First-principles data

r2SCAN meta-GGA gives CaRuSiSe5 [Pc, no. 7] an E_hull (compound itself excluded from the hull) of 56 meV atom⁻¹.

r2SCAN meta-GGA predicts that ZrNb3Cr2Mn6(20-1) [Cm, no. 8] has a surface energy of 2.44 J m-2.

r2SCAN meta-GGA predicts that Ba5GeN2 [Pnma] has a ΔEf of -0.55 eV per atom.

r2SCAN meta-GGA predicts that Li6Ba6BeB47 [P4mm, no. 99] has a net spin moment of 0.00 Bohr magnetons per atom.

r2SCAN meta-GGA gives CrAu5 [C2/m, no. 12] a maximum atomic magnetic moment μ_max of 3.81 Bohr magnetons, a μ_0M_s of 0.00 T, a modulus of the electron spin polarization P(EF) of 0.00 % and a min(E_non-FM) − EFM of -61.7 meV per magnetic atom.

r²SCAN+rVV10 gives Ba2Mg3O5 [Cmc2_1, no. 36] a mean atomic volume of 14.3 Å^3/atom.

GGA-PBEsol gives Fe4Be3Si(111) [I4/mcm, no. 140] a surface energy of 2.76 J m-2.

r2SCAN meta-GGA gives ThTc2O6 [Pnma] a ΔEf of -2.46 eV per atom.

r2SCAN meta-GGA gives Fe8S7Cl [P4mm, no. 99] a calculated density of 3.77 g/cm^3, an E_hull (compound itself excluded from the hull) of 73 meV atom⁻¹, a cohesion energy of 4.22 eV per atom and a DOS(EF) of 0.33 per eV per atom.

r²SCAN+rVV10 predicts that Rh2OS2 [R3m, no. 160] has a ΔEf of -0.52 eV per atom.

r2SCAN meta-GGA gives AlSbF8 [C2/m, no. 12] a modulus of rigidity (G) of 26 GPa and a Young's modulus of 64 GPa.

r2SCAN meta-GGA gives chalcopyrite BeSnP2(213) (remark: may be polar) a surface energy of 1.09 J m-2.

r2SCAN meta-GGA gives LaYRhAl4Si2 [I4mm, no. 107] a ΔEf of -0.76 eV per atom.

HSE06 hybrid DFT predicts that RbLuSb2O7 [Imma, no. 74] has a theoretical Eg^dir of 3.60 eV.

derived from DFT (r²SCAN) gives NaLiLu2(NO3)8 [P1, no. 1] (start: r²SCAN) a starting DFT (r2SCAN) gap for G0W0 of 3.88 eV.

r²SCAN+rVV10 predicts that LaCr3As3 [P63/mmc] (remark: the magnetic order is undecided) has a maximum atomic magnetic moment μ_max of 2.89 Bohr magnetons, a μ_0M_s of 0.23 T, a modulus of the electron spin polarization P(EF) of 45 % and a min(E_non-FM) − EFM of -228 meV per magnetic atom.

r²SCANh gives Mg3Sb2 (trimagnesium diantimonide) [P-3m1, no. 164] a net spin moment of 0.00 Bohr magnetons per atom.

r²SCAN+U gives Mn2Ga2O5 [P6_3/mmc, no. 194] a modulus of rigidity (G) of 38 GPa and a Young's modulus of 105 GPa.

r2SCAN meta-GGA predicts that InSi [F-43m] has a calculated density of 4.30 g/cm^3, an E_hull (compound itself excluded from the hull) of 456 meV atom⁻¹, a cohesion energy of 3.08 eV per atom and a DOS(EF) of 0.66 per eV per atom.

r2SCAN meta-GGA gives MnAlSi [P4/mmm, no. 123] a calculated density of 5.12 g/cm^3, an E_hull (compound itself excluded from the hull) of 99 meV atom⁻¹ and a cohesion energy of 4.05 eV per atom.

r2SCAN meta-GGA gives Pt4Ga7 [P-43m, no. 215] a bulk modulus K of 103 GPa.

r2SCAN meta-GGA predicts that Y2AgGa [P2_1/m, no. 11] has a net spin moment of 0.00 Bohr magnetons per atom.

r2SCAN meta-GGA gives YCoSi(0001) [P6_3/mmc, no. 194] a surface energy of 1.54 J m-2.

r2SCAN meta-GGA predicts that Rb3MnGa2O6(OH)4 [P2, no. 3] has a calculated density of 3.31 g/cm^3, an E_hull (compound itself excluded from the hull) of 57 meV atom⁻¹ and a cohesion energy of 4.03 eV per atom.